First-principles data

We ran RPBE on rescaled r2SCAN geometries on a free-standing 1.1 nm thick (111) film of Rh (space group Fm-3m) (5 atomic layers, with 8 Cl atoms/nm² adsorbed in an ordered layer on the top face, 300 K, current along [1-21]) (remark: not checked against measurements; the adsorbed atoms are so close that they probably repel and overlap) and found that its ballistic conductance per unit width is 21.7 G₀/nm, its ballistic electrical conductance divided by cross-section area is 1.51 ×10¹⁵ S/m², its bulk-normalized ballistic conductance per area is 0.669 and its conductivity ratio σ/σ$_{bulk}$ assuming equal, constant relaxation times is 0.474. We ran PBEsol + non-self-consistent spin-orbit coupling on rescaled r2SCAN geometries on a freestanding (100) thin film (t = 3.13 nm) of ruthenium aluminide (space group Pm$\bar{3}$m) (21 atomic planes, both outermost planes Al, [011] transport at 300 K) (remark: not checked against measurements) and found that its ballistic electrical conductance per unit width with a rigid -0.2 eV shift of the Fermi level is 52.8 G₀/nm, its ballistic electrical conductance per unit width with a rigid -0.1 eV shift of the Fermi level is 49.6 G₀/nm, its ballistic electrical conductance per unit width with a rigid +0.1 eV shift of the Fermi level is 40.2 G₀/nm and its ballistic electrical conductance per unit width with a rigid +0.2 eV shift of the Fermi level is 35.5 G₀/nm. When a free-standing 0.23 nm thick (111) film of TiAl (space group P4/mmm) (indices of the four-atom cell, 1 atomic layer, 300 K, current along [1-10]) is calculated with PBEsol on rescaled r2SCAN geometries (remark: not checked against measurements), the ballistic conductance per unit width is 4.27 G₀/nm, the ballistic electrical conductance divided by cross-section area is 1.44 ×10¹⁵ S/m², the bulk-normalized ballistic conductance per area is 1.62, the conductivity ratio σ/σ$_{bulk}$ assuming equal, constant relaxation times is 1.80 and the majority-spin fraction of the ballistic conductance is 60 %. When a free-standing 2.97 nm thick (111) film of CoSi2 (space group Fm-3m) (29 atomic layers, both faces Si-terminated and cut 1.53 Å above the next Si layer, 300 K, current along [10-1]) is calculated with RPBE on rescaled r2SCAN geometries (remark: not checked against measurements), the ballistic conductance per unit width is 27.9 G₀/nm, the ballistic electrical conductance divided by cross-section area is 0.719 ×10¹⁵ S/m², the bulk-normalized ballistic conductance per area is 0.918 and the conductivity ratio σ/σ$_{bulk}$ assuming equal, constant relaxation times is 0.737. We ran r2SCAN on a free-standing 3.01 nm thick (100) film of W (space group Im-3m) (19 atomic layers, 300 K, current along [011]) (remark: not checked against measurements) and found that its ballistic electrical conductance per unit width with a rigid -0.2 eV shift of the Fermi level is 23.9 G₀/nm, its ballistic electrical conductance per unit width with a rigid -0.1 eV shift of the Fermi level is 24.5 G₀/nm, its ballistic electrical conductance per unit width with a rigid +0.1 eV shift of the Fermi level is 24.9 G₀/nm and its ballistic electrical conductance per unit width with a rigid +0.2 eV shift of the Fermi level is 23.4 G₀/nm. When a freestanding (111) thin film (t = 0.71 nm) of silver (space group Fm$\bar{3}$m) (3 monolayers, 300 K, transport along [1$\bar{2}$1]) is calculated with PBEsol on rescaled r2SCAN geometries (remark: not checked against measurements), the ballistic conductance per unit width is 8.27 G₀/nm, the ballistic electrical conductance divided by cross-section area is 0.913 ×10¹⁵ S/m², the bulk-normalized ballistic conductance per area is 1.03 and the conductivity ratio σ/σ$_{bulk}$ assuming equal, constant relaxation times is 1.00. We ran r2SCAN on a freestanding (001) thin film (t = 0.59 nm) of niobium arsenide (space group I4$_1$md) (asymmetric slab of 4 atomic layers, ordered F adlayer (8.3 atoms/nm²) on the Nb-terminated top surface, 300 K, transport along the lower-conductivity in-plane <100> direction) (remark: not checked against measurements; magnetic here, unlike the bulk, perhaps spuriously; functionals differ widely on its moments) and found that its ballistic conductance per unit width is 1.81 G₀/nm, its ballistic electrical conductance divided by cross-section area is 0.238 ×10¹⁵ S/m², its bulk-normalized ballistic conductance per area is 4.72, its conductivity ratio σ/σ$_{bulk}$ assuming equal, constant relaxation times is 2.84, its majority-spin fraction of the ballistic conductance is 32 % and its fraction of the adsorbate-free film's ballistic conductance along the same lattice direction is 0.662. We ran r2SCAN on a free-standing 1.41 nm thick (10-10) film of Ru (space group P63/mmc) (12 atomic layers, both faces Ru-terminated and cut 0.78 Å above the next layer, 300 K, current along [1-210]) (remark: not checked against measurements; magnetic here, unlike the bulk, perhaps spuriously; functionals differ widely on its moments) and found that its ballistic electrical conductance per unit width with a rigid -0.2 eV shift of the Fermi level is 23.1 G₀/nm, its ballistic electrical conductance per unit width with a rigid -0.1 eV shift of the Fermi level is 24.1 G₀/nm, its ballistic electrical conductance per unit width with a rigid +0.1 eV shift of the Fermi level is 24.3 G₀/nm and its ballistic electrical conductance per unit width with a rigid +0.2 eV shift of the Fermi level is 24.8 G₀/nm. When a freestanding (100) thin film (t = 0.5 nm) of tantalum (space group Im$\bar{3}$m) (3 monolayers, 300 K, transport along [011]) is calculated with RPBE on rescaled r2SCAN geometries (remark: not checked against measurements), the ballistic electrical conductance per unit width with a rigid -0.2 eV shift of the Fermi level is 8.16 G₀/nm, the ballistic electrical conductance per unit width with a rigid -0.1 eV shift of the Fermi level is 7.73 G₀/nm, the ballistic electrical conductance per unit width with a rigid +0.1 eV shift of the Fermi level is 5.72 G₀/nm and the ballistic electrical conductance per unit width with a rigid +0.2 eV shift of the Fermi level is 4.29 G₀/nm. When a freestanding (11$\bar{2}$0) thin film (t = 0.49 nm) of molybdenum phosphide (space group P$\bar{6}$m2) (3 monolayers, 300 K, transport along [0001]) is calculated with PBEsol + non-self-consistent spin-orbit coupling on rescaled r2SCAN geometries (remark: not checked against measurements), the ballistic conductance per unit width is 1.90 G₀/nm, the ballistic electrical conductance divided by cross-section area is 0.305 ×10¹⁵ S/m², the bulk-normalized ballistic conductance per area is 0.402 and the conductivity ratio σ/σ$_{bulk}$ assuming equal, constant relaxation times is 0.265. We ran r2SCAN on a freestanding (100) thin film (t = 0.42 nm) of titanium nitride (space group Fm$\bar{3}$m) (2 monolayers, 300 K, transport along [001]) (remark: not checked against measurements) and found that its ballistic conductance per unit width is 7.12 G₀/nm, its ballistic electrical conductance divided by cross-section area is 1.30 ×10¹⁵ S/m², its bulk-normalized ballistic conductance per area is 1.16 and its conductivity ratio σ/σ$_{bulk}$ assuming equal, constant relaxation times is 0.963. We ran r2SCAN on a freestanding (110) thin film (t = 0.68 nm) of molybdenum disilicide (space group I4/mmm) (3 monolayers, 300 K, transport along [1$\bar{1}$0]) (remark: not checked against measurements) and found that its ballistic electrical conductance per unit width with a rigid -0.2 eV shift of the Fermi level is 5.41 G₀/nm, its ballistic electrical conductance per unit width with a rigid -0.1 eV shift of the Fermi level is 5.47 G₀/nm, its ballistic electrical conductance per unit width with a rigid +0.1 eV shift of the Fermi level is 5.39 G₀/nm and its ballistic electrical conductance per unit width with a rigid +0.2 eV shift of the Fermi level is 4.86 G₀/nm. We ran PBEsol on rescaled r2SCAN geometries on a freestanding (111) thin film (t = 1.43 nm) of gold (space group Fm$\bar{3}$m) (6 monolayers, 300 K, transport along [1$\bar{2}$1]) (remark: not checked against measurements) and found that its ballistic conductance per unit width is 15.9 G₀/nm, its ballistic electrical conductance divided by cross-section area is 0.869 ×10¹⁵ S/m², its bulk-normalized ballistic conductance per area is 0.984 and its conductivity ratio σ/σ$_{bulk}$ assuming equal, constant relaxation times is 0.973. We ran r2SCAN on a freestanding (10$\bar{1}$0) thin film (t = 3.09 nm) of osmium (space group P6$_3$/mmc) (26 atomic layers, both surfaces Os-terminated and cleaved 0.79 Å above the next layer, T = 300 K, transport along [0001]) (remark: not checked against measurements; magnetic here, unlike the bulk, perhaps spuriously; functionals differ widely on its moments) and found that its ballistic electrical conductance per unit width with a rigid -0.2 eV shift of the Fermi level is 44.6 G₀/nm, its ballistic electrical conductance per unit width with a rigid -0.1 eV shift of the Fermi level is 43.7 G₀/nm, its ballistic electrical conductance per unit width with a rigid +0.1 eV shift of the Fermi level is 40.3 G₀/nm and its ballistic electrical conductance per unit width with a rigid +0.2 eV shift of the Fermi level is 39.6 G₀/nm. We ran PBEsol on rescaled r2SCAN geometries on a freestanding (110) thin film (t = 1.21 nm) of nickel monoaluminide (space group Pm$\bar{3}$m) (slab of 6 atomic layers, ordered N adlayer (8.6 atoms/nm²) on the top surface, 300 K, transport along [1$\bar{1}$0]) (remark: not checked against measurements) and found that its ballistic conductance per unit width is 8.32 G₀/nm, its ballistic electrical conductance divided by cross-section area is 0.531 ×10¹⁵ S/m², its bulk-normalized ballistic conductance per area is 0.515, its conductivity ratio σ/σ$_{bulk}$ assuming equal, constant relaxation times is 0.276 and its fraction of the adsorbate-free film's ballistic conductance along the same lattice direction is 0.596. We ran RPBE on rescaled r2SCAN geometries on a free-standing 0.95 nm thick (100) film of Mo (space group Im-3m) (6 atomic layers, 300 K, current along [001]) (remark: not checked against measurements) and found that its ballistic electrical conductance per unit width with a rigid -0.2 eV shift of the Fermi level is 14.4 G₀/nm, its ballistic electrical conductance per unit width with a rigid -0.1 eV shift of the Fermi level is 13.9 G₀/nm, its ballistic electrical conductance per unit width with a rigid +0.1 eV shift of the Fermi level is 11.0 G₀/nm and its ballistic electrical conductance per unit width with a rigid +0.2 eV shift of the Fermi level is 9.06 G₀/nm. We ran PBEsol + non-self-consistent spin-orbit coupling on rescaled r2SCAN geometries on a freestanding (100) thin film (t = 2.31 nm) of iridium (space group Fm$\bar{3}$m) (12 monolayers, 300 K, transport along [011]) (remark: not checked against measurements) and found that its ballistic conductance per unit width is 44.3 G₀/nm, its ballistic electrical conductance divided by cross-section area is 1.49 ×10¹⁵ S/m², its bulk-normalized ballistic conductance per area is 0.769 and its conductivity ratio σ/σ$_{bulk}$ assuming equal, constant relaxation times is 0.621. We ran PBEsol on rescaled r2SCAN geometries on a freestanding (001) thin film (t = 2.34 nm) of titanium disilicide (space group Fddd) (a < b < c, 11 atomic layers thick, T = 300 K, transport along [1$\bar{1}$0]) (remark: not checked against measurements) and found that its ballistic conductance per unit width is 12.6 G₀/nm, its ballistic electrical conductance divided by cross-section area is 0.420 ×10¹⁵ S/m², its bulk-normalized ballistic conductance per area is 0.672 and its conductivity ratio σ/σ$_{bulk}$ assuming equal, constant relaxation times is 0.450. When a freestanding (100) thin film (t = 0.65 nm) of titanium monosilicide (space group Pnma) (8 atomic planes, Ti termination top and bottom, bulk-truncated d$_{12}$(Ti–Si) = 0.86 Å, 300 K, I ∥ [001]) is calculated with r2SCAN (remark: not checked against measurements; very sensitive to the Fermi level), the ballistic electrical conductance per unit width with a rigid -0.2 eV shift of the Fermi level is 3.89 G₀/nm, the ballistic electrical conductance per unit width with a rigid -0.1 eV shift of the Fermi level is 1.56 G₀/nm, the ballistic electrical conductance per unit width with a rigid +0.1 eV shift of the Fermi level is 2.64 G₀/nm and the ballistic electrical conductance per unit width with a rigid +0.2 eV shift of the Fermi level is 4.94 G₀/nm. We ran RPBE on rescaled r2SCAN geometries on a free-standing 0.78 nm thick (111) film of IrAl (space group Pm-3m) (9 atomic layers, both faces Al-terminated, 300 K, current along [1-21]) (remark: not checked against measurements) and found that its ballistic conductance per unit width is 5.81 G₀/nm, its ballistic electrical conductance divided by cross-section area is 0.572 ×10¹⁵ S/m², its bulk-normalized ballistic conductance per area is 1.75 and its conductivity ratio σ/σ$_{bulk}$ assuming equal, constant relaxation times is 1.52. When a freestanding (001) thin film (t = 1.67 nm) of nickel monosilicide (space group Pnma) (24 atomic planes, Si termination top and bottom, bulk-truncated d$_{12}$(Si–Ni) = 0.59 Å, 300 K, I ∥ [100]) is calculated with PBEsol on rescaled r2SCAN geometries (remark: not checked against measurements; a slightly lower magnetic state may exist), the ballistic conductance per unit width is 10.9 G₀/nm, the ballistic electrical conductance divided by cross-section area is 0.505 ×10¹⁵ S/m², the bulk-normalized ballistic conductance per area is 0.772 and the conductivity ratio σ/σ$_{bulk}$ assuming equal, constant relaxation times is 0.584. When a freestanding (10$\bar{1}$0) thin film (t = 0.35 nm) of vanadium disilicide (space group P6$_2$22) (5 atomic planes thick, silicon outermost on each side, initially 0.64 Å from the silicon plane beneath, conduction along [0001] at 300 K) is calculated with r2SCAN (remark: not checked against measurements; magnetic here, unlike the bulk, perhaps spuriously; functionals differ widely on its moments), the ballistic conductance per unit width is 3.12 G₀/nm, the ballistic electrical conductance divided by cross-section area is 0.694 ×10¹⁵ S/m², the bulk-normalized ballistic conductance per area is 1.72, the conductivity ratio σ/σ$_{bulk}$ assuming equal, constant relaxation times is 2.68 and the majority-spin fraction of the ballistic conductance is 38 %. We ran r2SCAN on a freestanding (111) thin film (t = 0.71 nm) of scandium trialuminide (space group Pm$\bar{3}$m) (slab of 3 atomic layers, ordered N adlayer (3.5 atoms/nm²) on the top surface, 300 K, transport along [1$\bar{2}$1]) (remark: not checked against measurements) and found that its ballistic electrical conductance per unit width with a rigid -0.2 eV shift of the Fermi level is 4.01 G₀/nm, its ballistic electrical conductance per unit width with a rigid -0.1 eV shift of the Fermi level is 4.00 G₀/nm, its ballistic electrical conductance per unit width with a rigid +0.1 eV shift of the Fermi level is 3.47 G₀/nm and its ballistic electrical conductance per unit width with a rigid +0.2 eV shift of the Fermi level is 3.56 G₀/nm. When a free-standing 1.84 nm thick (111) film of Al (space group Fm-3m) (8 atomic layers, 300 K, current along [10-1]) is calculated with PBEsol on rescaled r2SCAN geometries (remark: not checked against measurements), the ballistic conductance per unit width is 29.4 G₀/nm, the ballistic electrical conductance divided by cross-section area is 1.23 ×10¹⁵ S/m², the bulk-normalized ballistic conductance per area is 0.842 and the conductivity ratio σ/σ$_{bulk}$ assuming equal, constant relaxation times is 0.692.